When La$_6$MgSn$_2$S$_{14}$ (P3) is calculated with r²SCAN, the modulus of elasticity in shear is 28.8 GPa, the modulus of elasticity in tension is 74.3 GPa, the ν is 0.29, the density is 4.55 g/cm³, the bulk modulus B is 58.9 GPa and the universal anisotropy index (5G_V/G$_R$ + K$_V$/K$_R$ − 6) is 0.69.
When RbLi2NbS4 (No. 121) is calculated with r²SCAN+rVV10, the energy above the convex hull is 48 meV/atom, the E$_{coh}$ per atom is 4.25 eV/atom and the density is 2.74 g/cm³.
We ran r²SCAN+rVV10 on KTl$_2$PaI$_8$ (P2/m) and found that its zz component of the Pa electric-field-gradient tensor in its principal axis system is -4.10 ×10²¹ V/m² and its asymmetry parameter of the electric field gradient at Pa is 0.83.
When RbAgUTe3 (Cmcm) is calculated with r²SCAN+rVV10, the occupied U 5f band center relative to the valence band maximum is -0.51 eV, the 5s orbital population per Te atom (occupied states) is 1.7, the occupied Te 5s band center relative to the valence band maximum is -10.47 eV, the 5p orbital population per Te atom (occupied states) is 4.6 and the occupied Te 5p band center relative to the valence band maximum is -1.93 eV.
We ran r²SCAN on Cu$_4$PdS$_4$ (I$\bar{4}$2m) and found that its imaginary part of the interband dielectric function at 3 eV is 4.3 and its imaginary part of the interband dielectric function at 5 eV is 4.9.
We ran r²SCAN on Ho2ZrS5 (Pnma) and found that its average atomic basin volume of holmium from Bader analysis is 14.9 Å3, its average atomic basin volume of zirconium from Bader analysis is 12.3 Å3 and its average atomic basin volume of sulfur from Bader analysis is 23.8 Å3.
We ran HSE on Rb$_2$LiPuBr$_5$ (Cmc2$_1$) and found that its calculated bandgap is 1.1 eV.
We ran r²SCAN on InNbF6 (R-3m) and found that its modulus of elasticity in shear is 6.2 GPa, its modulus of elasticity in tension is 16.8 GPa, its ν is 0.36, its density is 3.97 g/cm³, its bulk modulus B is 18.8 GPa and its universal anisotropy index (5G_V/G$_R$ + K$_V$/K$_R$ − 6) is 1.7.
When ScAgGa$_2$ (Pnma) is calculated with r²SCAN, the reflectivity for light of wavelength 450 nm is 58 %, the reflectivity for light of wavelength 550 nm is 59 %, the reflectivity for light of wavelength 633 nm is 58 % and the reflectivity for light of wavelength 650 nm is 58 %.
We ran r²SCAN on GdCu2ScO4 (P-3m1) and found that its calculated bandgap is 2.6 eV.
When BaMgGa3 (Cmcm) is calculated with r²SCAN, the ħω_p is 3.34 eV, the root-mean-square Fermi velocity is 4.96 ×10⁵ m/s, the resistivity–mean free path product (ρλ) is 22.9 ×10⁻¹⁶ Ω m², the lowest plasma frequency ω$_p$ is 2.61 eV, the largest principal value of ω$_p$ is 4.26 eV and the ρλ along the most favorable axis is 14.4 ×10⁻¹⁶ Ω m².
We ran r²SCAN+U on rhombohedral perovskite PrNiO$_3$ and found that its heat of formation is -2.4 eV/atom.